Simulation summary

Compound & System & Method & Remark & Highest potential energy of any trajectory frame, referenced to the ideal crystal [eV] \\
\hline
Si$_3$N$_4$ & primary knock-on nitrogen atom, β-Si$_3$N$_4$-type, C3-axis site, 3 Si neighbours, 182-atom cell, 0 K, knock-on launched along four-index [-0.96 1 -0.04 0.97], 15° off the nearest bond, miss distance 0.5 Å to the Si atom 1.7 Å ahead, single run at 42.8 eV recoil energy & r²SCAN & not checked against measurements & 34.21 \\
Si$_2$N$_2$O & primary knock-on nitrogen atom, sinoite structure, c < b < a, PKA bonded to 3 Si, 200-atom supercell, 0 K, recoil along [-0.82 0.89 1], 38° from the direction to a bonded neighbor, impact parameter 1.0 Å with the O atom 2.5 Å ahead, single trajectory, PKA energy 20.6 eV & HSE06 on r2SCAN geometries & not checked against measurements & 17.49 \\